When the (101) facet of TaW4Mo5 in P4/mmm (9.3 Å slab) is calculated with PET-MAD-S 1.6 (machine-learned potential), the surface energy γ is 3.63 J/m^2.
When the (100) facet of SrIn8 in I4/mmm (19.6 Å slab) is calculated with HSE06 (remark: doubtful: the cells may differ in a second way, such as a distortion that only some of them made, so their differences needn't come from the stated change), the WF is 3.86 eV.
When a neutral Zn vacancy (next to 12 Zn) in Zn7Al in Fm-3m (32-atom cell) is calculated with HSE06, the electronic density of states near the Fermi level (within about 0.4 eV) is 0.256 states/eV per atom.
We ran PBEsol on a neutral Pt-site vacancy (next to 12 Pt) in Pt7Ag in Fm-3m (periodic cell with 32 atoms) and found that its electronic density of states near the Fermi level (within about 0.4 eV) is 1.138 states/eV per atom.